DFT results

monoclinic BaPbZn2Sb2F2 in P21/m, 2:2 superlattice by optPBE-vdW (remark: doubtful: it includes the strain energy of another functional's geometry) => E_f -1.41 eV per atom
tetragonal TiNb2Cd in P42/mmc by rVV10 (remark: doubtful: it includes the strain energy of another functional's geometry) => E_f 0.16 eV per atom
tetragonal UNiP2 in P4/nmm by DFT-PBEsol => E_f -0.82 eV per atom
alpha-CuInSe2 by r²SCAN+D3(BJ) (remark: doubtful: it includes the strain energy of another functional's geometry) => E_f -0.54 eV per atom [observed: formation enthalpy -200 kJ/mol]
HfNiAuSi2 in I-4m2 by PET-OMat-S (machine-learned potential) => E_f -0.45 eV per atom
Zr2TeSe in P21/c, 2 + 2 superlattice by DFT-r2SCAN => E_f -1.22 eV per atom
CrMoCN in P-3m1 by DFT-PBEsol => E_f -0.39 eV per atom
monoclinic ordered InSb0.25As0.5P0.25 in Cm, 1:1 superlattice by LAK => E_f -0.38 eV per atom
trigonal NaLaNiCuAs2 in P3m1, 1:1 superlattice by SevenNet-l3i5 (machine-learned potential) => E_f -0.68 eV per atom
U2CuAuSn2 in P-3m1, 2 + 2 superlattice by DFT-PBEsol => E_f -0.08 eV per atom
rhombohedral Zr3Ta3AlIr in R3, 1:1 superlattice by MACE-MPA-0 (machine-learned potential) => E_f -0.25 eV per atom
tetragonal FeCo2Ir2ZnGa2 in P4/mmm, 2:2 superlattice by DFT (LDA) => E_f -0.25 eV per atom
cubic Co2LiGe in Fm-3m by optPBE-vdW => E_f -0.22 eV per atom
Ta2AsP in Cm by AM05 => E_f -0.81 eV per atom
rhombohedral Hf2Fe3As2 in R3m by DFT-HSE06 => E_f -0.06 eV per atom
orthorhombic Y4PdPtAl2 in Pmm2, 1:1 superlattice by DFT-PBEsol => E_f -0.72 eV per atom
Mg2Pd3Au3 in Pmm2, 1 + 1 superlattice by DFT-HSE06 (remark: doubtful: it includes the strain energy of another functional's geometry) => E_f -0.56 eV per atom
orthorhombic CsKAgF5 in Pmmm, 1:1 superlattice by DFT-PBEsol => E_f -1.98 eV per atom
RuBC in P21/m, 2 + 2 superlattice by TM => E_f 0.31 eV per atom
Al2SSe2 in I41md by PET-OMat-S (machine-learned potential) => E_f -0.90 eV per atom
B11 TiAu in P4/nmm by MACE-MPA-0 (machine-learned potential) => E_f -0.43 eV per atom
tetragonal Zr4TaWAu2 in P4/mmm, 1:1 superlattice by DFT-HSE06 (remark: doubtful: it includes the strain energy of another functional's geometry) => E_f -0.21 eV per atom
trigonal CrMoP2 in P-3m1, 1:1 superlattice by r²SCAN-L => E_f -0.50 eV per atom
tetragonal AuInGeSe4 in I-4 by DFT-PBEsol => E_f -0.27 eV per atom
tetragonal Ti2Tc2NiPdAl2 in P-4m2, 1:1 superlattice by DFT-HSE06 (remark: doubtful: it includes the strain energy of another functional's geometry) => E_f -0.76 eV per atom
trigonal AlSiP in P3m1 by DFT-r2SCAN => E_f -0.44 eV per atom
AlB2-type NbB2 in P6/mmm by DFT-HSE06 (remark: doubtful: it includes the strain energy of another functional's geometry) => E_f -0.81 eV per atom [observed: formation enthalpy -251.2 kJ/mol (298 K)]
tetragonal Sr4CuAuBi2 in P4/mmm, 1:1 superlattice by DFT-r2SCAN => E_f -0.77 eV per atom
ZrTaV2GeSi in P4mm, 1 + 1 superlattice by DFT-r2SCAN => E_f -0.64 eV per atom
MgZrCo2Ni2 in Imm2, 1 + 1 superlattice by DFT-r2SCAN (remark: doubtful) => E_f -0.25 eV per atom
orthorhombic ordered PtPdNiAl0.5Ga0.5 in Pmmm, 1:1 superlattice by DFT-r2SCAN (remark: doubtful) => E_f -0.53 eV per atom
BaAuSn in Pnma by mBEEF (remark: doubtful: it includes the strain energy of another functional's geometry) => E_f -0.82 eV per atom